amorphous silicon oxycarbide with 9% C and no H (modelled as Si42C10O64), reaction Si-C + NH3 → Si-NH2 + H-C of one molecule with one Si-C bond, at one 1.97 Å bond picked as typical, with the attacked Si bonded to 3 O and 1 C, and the leaving C to 4 Si at angles of 100°, 110° and 111° to the bond, at the transition state; r²SCAN+rVV10 (remark: the glass is a bond-switching model); atoms-in-molecules (AIM) charge on the Si undergoing attack 3.12 e; Bader charge on the leaving C atom -2.65 e; Bader charge of the nitrogen from the molecule -1.43 e; AIM charge on the hydrogen atom being transferred 0.46 e
amorphous SiCN:H dielectric whose H atomic fraction is 39% (represented by Si36N22C28H54), reaction Si-CH3 + HCl → Si-Cl + CH4 of one molecule with one Si-CH3 bond, at one 1.87 Å bond picked for a low transition state and for a low product, with the attacked Si bonded to 2 N and 2 C, and the leaving C to 3 H and 1 Si at angles of 110°, 111° and 113° to the bond, at the transition state; r²SCAN+rVV10 (remark: the glass is a bond-switching model; the highest of 2 saddles); atoms-in-molecules (AIM) charge on the Si undergoing attack 2.91 e; Bader charge on the leaving C atom -0.66 e; Bader charge of the chlorine from the molecule -0.68 e; AIM charge on the hydrogen atom being transferred 0.32 e
a-SiO2, reaction Si-O + H2 → Si-H + H-O of one molecule with one Si-O bond, at one 1.64 Å bond picked for a low product, with the attacked Si bonded to 4 O, and the leaving O to 2 Si at an angle of 157° to the bond, in the product; r²SCAN+rVV10 (remark: a learned potential made the glass); atoms-in-molecules (AIM) charge on the Si undergoing attack 3.11 e; Bader charge on the leaving O atom -1.48 e; atoms-in-molecules (AIM) net charge of the molecule's attacking hydrogen -0.64 e; AIM charge on the hydrogen atom being transferred 0.67 e
H-containing amorphous SiOCN (11 at.% H, simulated as Si40O40N18C10H14), reaction Si-C + NH3 → Si-NH2 + H-C of one molecule with one Si-C bond, at one 1.98 Å bond picked for a low transition state and for a low product, with the attacked Si bonded to 2 O, 1 N and 1 C, and the leaving C to 2 H and 2 Si at angles of 97°, 109° and 140° to the bond, in the product; r²SCAN+rVV10 (remark: the glass is a bond-switching model); atoms-in-molecules (AIM) charge on the Si undergoing attack 3.20 e; Bader charge on the leaving C atom -0.78 e; Bader charge of the nitrogen from the molecule -1.66 e; AIM charge on the hydrogen atom being transferred 0.02 e
Si-rich hydrogenated amorphous silicon nitride (a-SiN:H, 13 at.% H, Si52N56H16 supercell), reaction Si-Si + H2O → Si-OH + H-Si of one molecule with one Si-Si bond, at one 2.37 Å bond picked for a low product, with the attacked Si bonded to 3 N and 1 Si, and the leaving Si to 3 N and 1 Si at angles of 98°, 98° and 117° to the bond, in the product; r²SCAN+rVV10 (remark: the glass is a bond-switching model); atoms-in-molecules (AIM) charge on the Si undergoing attack 3.11 e; Bader charge on the leaving Si atom 2.96 e; Bader charge of the oxygen from the molecule -1.46 e; AIM charge on the hydrogen atom being transferred -0.66 e
organosilicate glass (SiCOH) with two methyl groups to three Si (modelled as Si27C18O45H54), reaction Si-CH3 + HF → Si-F + CH4 of one molecule with one Si-CH3 bond, at one 1.83 Å bond picked for a low transition state, with the attacked Si bonded to 3 O and 1 C, and the leaving C to 3 H and 1 Si at angles of 110°, 111° and 113° to the bond, at the transition state; r²SCAN+rVV10 (remark: the glass is a bond-switching model); atoms-in-molecules (AIM) charge on the Si undergoing attack 3.20 e; Bader charge on the leaving C atom -0.76 e; Bader charge of the fluorine from the molecule -0.79 e; AIM charge on the hydrogen atom being transferred 0.50 e
a-Si2N2O, reaction Si-O + NH3 → Si-NH2 + H-O of one molecule with one Si-O bond, at one 1.67 Å bond picked for a low product, with the attacked Si bonded to 2 O and 2 N, and the leaving O to 2 Si at an angle of 89° to the bond, at the transition state; r²SCAN+rVV10 (remark: a learned potential made the glass; a higher saddle may lie on the way); atoms-in-molecules (AIM) charge on the Si undergoing attack 3.16 e; Bader charge on the leaving O atom -1.58 e; Bader charge of the nitrogen from the molecule -1.57 e; AIM charge on the hydrogen atom being transferred 0.62 e